According to r2SCAN meta-GGA, the (001) surface of Ag2Cr2GeS6 (C2/m) (ending in half a plane of Ag over 3 S, from the bulk band edges) has an ionization potential (IP) of 4.32 eV.

At the r2SCAN+rVV10 level, the C2H12F6N2O6P2U2 (-111) surface (P-1) (H-terminated, with HF beneath, from the bulk band edges) shows an electron affinity χ of 3.80 eV.

According to r2SCAN with HSE06 band edges, substitutional C on the O site in triclinic CaSi2O5 (site 2i at 0.07 0.2 0.39) (remark: further charges may be stable) has a (-/0) acceptor level above the valence band of 3.49 eV, a (-/0) acceptor level below the conduction band of 3.45 eV, a (2-/-) double acceptor level above the valence band of 4.28 eV and a (2-/-) double acceptor level below the conduction band of 2.65 eV.

According to r2SCAN with HSE06 band edges, substitutional Mg on the Cu site in Cu2CdSiSe2S2 (C2) has a (0/+) donor level above the valence band of 1.84 eV and a (0/+) donor level below the conduction band of 0.02 eV.

At the r2SCAN with HSE06 band edges level, the Sn vacancy in inverse spinel dizinc stannate (P4122) (in the growth that favours it most) (remark: further charges may be stable) shows an energy of defect formation with the Fermi level at the gap centre of 6.27 eV.

According to r2SCAN+rVV10, HgGeBr4 (C2/m) has a hull distance of 59 meV per atom, an atomisation energy per atom of 2.31 eV per atom, a ρ of 5.61 g/cm³ and a SOC-corrected formation energy of -0.519 eV per atom.

At the r2SCAN+rVV10 level, the random-alloy phase of PbxLa1−xSe (x = 0.233) (Fm-3m) shows a ΔEf of -1.85 eV per atom.

According to r2SCAN meta-GGA, the Zr2PdSb3 (101) surface (P-4m2) (terminated by half a layer of Sb, with Sb and Pd beneath and, on the other side, terminated by half a layer of Sb, with Sb and Zr beneath) has an average surface energy of 1.15 J m⁻² and a half the trace of the mean surface stress tensor (tensile positive) of 1.2 N/m.

According to r2SCAN meta-GGA, the SrSc2S4 (101) surface (Pnma) (S-terminated, with ScS, S and S beneath, from the bulk band edges) has an ionization potential (IP) of 6.45 eV.

At the r2SCAN+rVV10 with HSE06 band edges level, F on Te's site in HgCdTeSe (R3m) (in the growth that favours it most) (remark: further charges may be stable) shows an energy of defect formation with the Fermi level at the gap centre of 1.18 eV.

At the r2SCAN meta-GGA level, the random-alloy phase of NixFe1−xAl (x = 0.733) (Pm-3m) shows an enthalpy of mixing of -1.5 meV per atom, a regular-solution interaction parameter of -0.016 eV per shared site, a ρ of 5.98 g/cm³ and a V/V_Vegard − 1 of -1.5 %.

According to r2SCAN+rVV10, the (100) surface of Pb9O4Br10 (P4/n) (ending in Pb over 2 Br, from the bulk band edges) has an electron affinity χ of 3.00 eV.

At the r2SCAN meta-GGA level, the Heusler Ni2MnIn (110) surface (Ni2MnIn-terminated, with Ni2MnIn beneath) shows a surface energy γ of 1.43 J m⁻².

According to r2SCAN with HSE06 band edges, Ba on Rb's site in Rb2Na3ReO6 (C2/m) (in the growth that favours it most) (remark: further charges may be stable) has a defect formation energy at the valence band maximum (q = +1) of -2.48 eV and a defect formation energy at the valence band maximum (q = 0) of 0.08 eV.

At the r2SCAN meta-GGA level, the LiMg2RuH7 (0001) surface (P63/mmc) (LiH-terminated, with 3 H beneath, from the bulk band edges) shows an electron affinity χ of 1.36 eV.

According to r2SCAN with HSE06 band edges, substitutional Li on the Ca site in titanite-type CaGe2O5 (C2/c) (in the growth that favours it most) (remark: further charges may be stable) has an energy of defect formation with the Fermi level at the gap centre of 0.77 eV.

According to r2SCAN with HSE06 band edges, the Si vacancy in Cu2BeSiSe4 (I-42m) (in the growth that favours it most) (remark: further charges may be stable) has a defect formation energy at the valence band maximum (q = +2) of 3.19 eV, a defect formation energy at the valence band maximum (q = +1) of 3.25 eV, a defect formation energy at the valence band maximum (q = 0) of 3.32 eV, a defect formation energy at the valence band maximum (q = -2) of 4.38 eV and a defect formation energy at the valence band maximum (q = -4) of 7.11 eV.

According to HSE06 hybrid DFT, substitutional As on the Te site in cadmium(II) telluride has a metastable (-/0) acceptor level above the valence band of 0.15 eV and a metastable (-/0) acceptor level below the conduction band of 1.36 eV.

According to r2SCAN+U, the (301) surface of FeSbO2F2 (C2/c) (ending in FeSbO2F2 over FeSbO2F2) has an outward relaxation of surface Fe atoms relative to the slab center of -0.26 Å and an outward relaxation of surface Sb atoms relative to the slab center of -0.39 Å.

According to r2SCAN meta-GGA, the orthorhombic lanthanum dititanate (100) surface (Cmc21) (La2Ti2O7-terminated, with La2Ti2O7 beneath) has a surface energy γ of 1.19 J m⁻².

According to r2SCAN meta-GGA, MgZr3N4 (I4/mmm) has a volume of 11.7 Å3/atom.

According to r2SCAN meta-GGA, the Th2NiB10 (201) surface (Pbam) (terminated by 2 B, with B beneath) has an outward relaxation of surface B atoms relative to the slab center of -0.15 Å.

According to r2SCAN with HSE06 band edges, Zr on W's site in Zr2WO4(PO4)2 (Pbcn) has a (2-/-) double acceptor level above the valence band of 2.09 eV and a (2-/-) double acceptor level below the conduction band of 3.18 eV.

At the r2SCAN meta-GGA level, the (11-1) surface of TbNbO4 (C2/c) (ending in O over Tb, from the bulk band edges) (remark: 4f levels left out) shows an ionization potential (IP) of 5.88 eV.

According to PBE0, S on N's site next to S on N's site in wurtzite AlN (P63mc) has a (+/2+) double donor level above the valence band of 5.16 eV, a (0/+) donor level above the valence band of 5.46 eV and a (-/0) acceptor level above the valence band of 5.95 eV.

According to r2SCAN meta-GGA, the NdNiGa2 (100) surface (Cmmm) (NdNiGa2-terminated, with NdNiGa2 beneath) has an outward relaxation of surface Nd atoms relative to the slab center of -0.08 Å and an outward relaxation of surface Ni atoms relative to the slab center of -0.17 Å.

According to r2SCAN meta-GGA, the (130) facet of Ca2BiO2(AsO4) (Cmc21) (CaO-terminated, with O beneath) has a filled surface-state position with respect to the VB maximum of 0.36 eV, an energy separation of unfilled surface states below the conduction-band bottom of 0.12 eV and a direction-averaged surface stress (tensile positive) of -0.2 N/m.

According to r2SCAN with HSE06 band edges, a Li interstitial defect in zinc monoxide (P63mc) has a (0/+) donor level above the valence band of 2.41 eV and a (0/+) donor level below the conduction band of 0.03 eV.

According to r2SCAN meta-GGA, the CoNi5 (100) surface (P4/mmm) (terminated by half a layer of CoNi2, with 3 Ni beneath) has a surface energy γ of 2.57 J m⁻².

At the r2SCAN with HSE06 band edges level, substitutional vanadium on the Pt site in BaPt2S3 (P41212) (remark: further charges may be stable) shows a number of unpaired electrons in the +2 charge state of 1, a number of unpaired electrons in the +1 charge state of 2, a number of unpaired electrons in the 0 charge state of 3 and a number of unpaired electrons in the -1 charge state of 4.

At the r2SCAN with HSE06 band edges level, Ba on Zr's site in BaZr4(PO4)6 (R-3) (site 6c at 0 0 0.15) (remark: further charges may be stable) shows an emission linewidth at 300 K for electron capture by the -1 charge state of 0.89 eV.

At the r2SCAN meta-GGA level, the (100) surface of PrCo2In (Pmma) (ending in half a plane of Co over PrCoIn) (remark: 4f moments left out) shows a local magnetic moment of the topmost Co atoms of 2.05 Bohr magnetons.